Compound  Space group  System  Method  ²⁷Al CQ [MHz]  Integrated spin magnetization in the atom's Voronoi volume [electrons]
wurtzite AlN  P63mc  Hf on Al's site next to a vacancy of N, charge +1, spin 1/2, about Cs symmetry, nucleus: Al with 4 N at 1.87 to 1.90 Å, 3.28 Å from the atom with the most spin, mean of 2 alike  DD-PBE0 on HSE06 geometries  -2.73  0.003